{"formula": "triclinic intermetallic YNiZn11", "sg": "#2", "case": "neutral Ni_Zn center (next to 10 Zn), 26-atom cell, from the pure elements", "xc": "WC", "remark": "doubtful: it includes the strain energy of another functional's geometry", "formation energy [eV]": -0.37}
{"formula": "tetragonal intermetallic TiCo2Al2", "sg": "#139", "case": "neutral Al_Co center, 25-atom cell, from the pure elements", "xc": "DFT (PBEsol)", "formation energy [eV]": -0.21}
{"formula": "Sc2SbTe", "sg": "R-3m", "case": "neutral Sc vacancy, 28-atom cell, from the pure elements", "xc": "DFT (PBEsol)", "formation energy [eV]": 1.51}
{"formula": "SrCuGe", "sg": "P63/mmc", "case": "neutral Sr interstitial, 24-atom cell, from the pure elements", "xc": "PBEsol+D3", "remark": "doubtful: it includes the strain energy of another functional's geometry", "formation energy [eV]": 2.04}
{"formula": "Ba2Cd2Sb3", "sg": "C2/m", "case": "neutral Ba vacancy (10-fold site), 28-atom cell, from the pure elements", "xc": "HSE06 hybrid DFT", "remark": "doubtful: it includes the strain energy of another functional's geometry", "formation energy [eV]": 4.48}
{"formula": "orthorhombic GaAl5PAs5", "sg": "#25", "case": "neutral Al_As center (site 2 of 5), 24-atom cell, from the pure elements", "xc": "HSE06 hybrid DFT", "remark": "doubtful: it includes the strain energy of another functional's geometry", "formation energy [eV]": 3.60}
{"formula": "HfCuAl5", "sg": "P4/mmm", "case": "neutral B interstitial, 28-atom cell, from the pure elements", "xc": "HSE06 hybrid DFT", "remark": "doubtful: it includes the strain energy of another functional's geometry", "formation energy [eV]": 1.23}
{"formula": "monoclinic intermetallic LaZnAl", "sg": "#12", "case": "neutral V_Al center, 24-atom cell, from the pure elements", "xc": "r2SCAN meta-GGA", "formation energy [eV]": 1.87}
{"formula": "orthorhombic Ge3Si2C3", "sg": "#42", "case": "neutral V_Si center, 64-atom cell, from the pure elements", "xc": "r2SCAN meta-GGA", "formation energy [eV]": 2.93}
{"formula": "cubic intermetallic LiZrPtGa", "sg": "#216", "case": "neutral V_Zr center, 32-atom cell, from the pure elements", "xc": "PET-OMAD-S (machine-learned potential)", "formation energy [eV]": 0.88}
{"formula": "Mo3VTe8", "sg": "P-6m2", "case": "neutral V-on-Te antisite (site 1 of 4), 36-atom cell, from the pure elements", "xc": "r2SCAN meta-GGA", "remark": "doubtful: it includes the strain energy of another functional's geometry", "formation energy [eV]": 2.60}
{"formula": "Ta11Mo5", "sg": "Pm", "case": "neutral Mo-on-Ta antisite (site 2 of 8), 32-atom cell, Ta-rich", "xc": "PET-OMat-S (machine-learned potential)", "formation energy [eV]": -0.07}
{"formula": "rhombohedral scandium indium gallium nitride (ScInGa2N4)", "sg": "#166", "case": "neutral Ga_In center, 32-atom cell, from the pure elements", "xc": "WC", "remark": "doubtful: it includes the strain energy of another functional's geometry", "formation energy [eV]": -0.61}
{"formula": "hexagonal intermetallic La2CuAl3", "sg": "#194", "case": "neutral V_Cu center, 36-atom cell, from the pure elements", "xc": "HSE06 hybrid DFT", "remark": "doubtful: it includes the strain energy of another functional's geometry", "formation energy [eV]": 1.69}
{"formula": "monoclinic Ta2Nb4As3P3", "sg": "#8", "case": "neutral V_Nb center (site 4 of 4), 36-atom cell, from the pure elements", "xc": "PET-OMat-S (machine-learned potential)", "formation energy [eV]": 3.23}
{"formula": "Rh2Cu", "sg": "P-3m1", "case": "neutral Cu vacancy, 27-atom cell, Rh-rich", "xc": "MACE-MPA-0 (machine-learned potential)", "formation energy [eV]": 1.68}
{"formula": "orthorhombic intermetallic Ba4Au3Al", "sg": "#25", "case": "neutral O_i center, 32-atom cell, from the pure elements", "xc": "HSE06 hybrid DFT", "remark": "doubtful: it includes the strain energy of another functional's geometry", "formation energy [eV]": -4.82}
{"formula": "trigonal zirconium tantalum aluminum carbide (Zr3Ta2AlC2)", "sg": "#156", "case": "neutral V_Zr center (site 3 of 3), 32-atom cell, from the pure elements", "xc": "DFT (PBEsol)", "formation energy [eV]": 4.66}
{"formula": "L21 ZrAu2In", "case": "neutral Zr_In center, 32-atom cell, from the pure elements", "xc": "MACE-MPA-0 (machine-learned potential)", "formation energy [eV]": 0.22}
{"formula": "trigonal TiNbCSn", "sg": "#164", "case": "neutral Ti_Nb center, 32-atom cell, from the pure elements", "xc": "r2SCAN meta-GGA", "formation energy [eV]": -0.74}
{"formula": "orthorhombic CdHgSSe", "sg": "#31", "case": "neutral Hg_Cd center, 32-atom cell, from the pure elements", "xc": "r2SCAN meta-GGA", "formation energy [eV]": 1.08}
{"formula": "NaSrRhF6", "sg": "P312", "case": "neutral O interstitial, 27-atom cell, from the pure elements", "xc": "DFT (PBEsol)", "formation energy [eV]": 0.96}
{"formula": "monoclinic Ga3AlP2As2", "sg": "#6", "case": "neutral Li_i center, 32-atom cell, from the pure elements", "xc": "r²SCAN+D4", "formation energy [eV]": 0.74}
{"formula": "Mn2CrGeS6", "sg": "R3", "case": "neutral S vacancy (site 2 of 2), 30-atom cell, from the pure elements", "xc": "HSE06 hybrid DFT", "remark": "doubtful: it includes the strain energy of another functional's geometry", "formation energy [eV]": 0.49}